Task: estimate the PBEsol on HSE06 geometries result for N on As's site next to O on As's site in zinc-blende GaAs (F-43m) (charge 0, spin 1/2, about Cs symmetry) (remark: this charge is never the stable one).
Answer: net spin on all the As atoms 0.32 electrons, net spin on all the Ga atoms 0.55 electrons, net spin on all the N atoms 0.08 electrons and net spin on all the O atoms 0.05 electrons